α-cristobalite SiO2(101) with 4.9 single silanols per nm², Cl atom (bonded to In; accepting an H bond from O; one of 3 alike) of intact adsorbed InCl3, coverage 0.61 per nm²
functional: HSE06 ΔSCF on r2SCAN+rVV10 geometries
remark: its lab check passed, but had no case like this
core-level Cl 2p3/2 binding energy (from the vacuum level of the adsorbate-free surface, calibrated to one measured line): 204.89 eV

Si(100)-(2×1), with one Cl on each dimer atom, surface Cl atom (bonded to Si; 0.2 Å below the adsorbate-free surface's top heavy atom) beside reacted Zr(NMe2)4 (split into C6H18ClN3Zr (with Cl from the slab, with no bond to the surface) and C2H6N (on Si)), coverage 0.85 per nm²
functional: PBEsol ΔSCF on r2SCAN+rVV10 geometries
remark: its lab check passed, but had no case like this; other products may be lower
core-level Cl 2p3/2 binding energy (from the vacuum level of the adsorbate-free surface, calibrated to one measured line): 204.45 eV

hydroxylated α-Al2O3(0001) surface with 15.3 bridging OH groups per nm², Cl atom (in Cl3Hf; bonded to Hf; accepting an H bond from O; Cl-Hf 2.44 Å) of the adsorbed product of the step O-H* + HfCl4 → O-HfCl3* + HCl, coverage 0.73 per nm²
functional: HSE06 ΔSCF on r2SCAN+rVV10 geometries
remark: its lab check passed, but had no case like this; the product may have lower forms
core-level Cl 2p3/2 binding energy (from the vacuum level of the adsorbate-free surface, calibrated to one measured line): 202.43 eV

adsorbate-free Ru(0001), Cl atom (in AlCl2; bonded to Al) of reacted AlCl3 (split into AlCl2 (on Ru) and Cl (on Ru)), coverage 0.99 per nm²
functional: PBEsol ΔSCF on r2SCAN+rVV10 geometries
remark: its lab check passed, but had no case like this; other products may be lower
core-level Cl 2p3/2 binding energy (from the Fermi level, calibrated to one measured line): 198.35 eV

OH-terminated m-HfO2(-111) (terminal OH: 2.3 nm⁻², bridging OH: 2.3 nm⁻²), Cl atom (bonded to Hf of the surface) of reacted SOCl2 (split into ClOS (on Hf and O) and Cl (on Hf)), coverage 0.76 per nm²
functional: HSE06 ΔSCF on r2SCAN+rVV10 geometries
remark: its lab check passed, but had no case like this; other products may be lower
core-level Cl 2p3/2 binding energy (from the vacuum level of the adsorbate-free surface, calibrated to one measured line): 203.20 eV

bare Mo(110), Cl atom (bonded to 3 Mo of the surface; one of 2 alike) of the adsorbed product of the step SiH2Cl* → SiH2* + Cl* (earlier: SiH2Cl2 dissociates at its bond to Cl), coverage 0.89 per nm²
functional: RPBE ΔSCF on r2SCAN+rVV10 geometries
remark: its lab check passed, but had no case like this; the product may have lower forms
core-level Cl 2p3/2 binding energy (from the Fermi level, calibrated to one measured line): 199.39 eV